Computed values

Q: What does RPBE//rev-vdW-DF2 give for cyclo[C(C(CH2)(CH3))CHCHC(CH3)CHCH]* + O* → cyclo[C(C(CH2)2)CHCHC(CH3)CHCH]* + OH* on Ru(10-15)?
A: The activation energy relative to the separately adsorbed reactants is 1.76 eV.

Task: estimate the scalar-relativistic Hartree-Fock result for the I + Hf system (two neutral atoms in free space) (collision treated classically, repulsive wall only, lowest state found, as a function of relative translational energy) (remark: not checked against measurements).
Answer: momentum transfer cross-section σ_mt at a collision energy of 100 eV 6.03 Å², momentum transfer cross-section σ_mt at a collision energy of 300 eV 3.77 Å², momentum transfer cross-section σ_mt at a collision energy of 1000 eV 2.10 Å² and momentum transfer cross-section σ_mt at a collision energy of 3000 eV 1.18 Å²

Q: What does r2SCAN + one-dimensional multiphonon theory with HSE06 coupling give for a Pt-for-Si substitution (Pt_Si) in zinc blende SiGe (F-43m) (alloy with ordered site occupancy, spin-only moment 2 μ_B at charge state 0, 1 μ_B at charge state -1) (remark: the same atoms are lower as another defect; the spin is unsure; a lower electronic state was found; the carrier changes its orbital on the way; from an extrapolated curve; other routes probably dominate; such values missed their lab check badly, and real capture can be far faster)?
A: The direct multiphonon hole capture cross-section at 300 K, charge state -1 is 2.6e-17 cm².

Q: What does rev-vdW-DF2 give for the reaction CH3C(C)C(CH)CH3* → CH3C(C)C(C)CH3* + H* on Ru/Si-terminated CsCl-type RuSi(110) (remark: not checked against measurements)?
A: The reaction energy with each species adsorbed separately is 0.00 eV.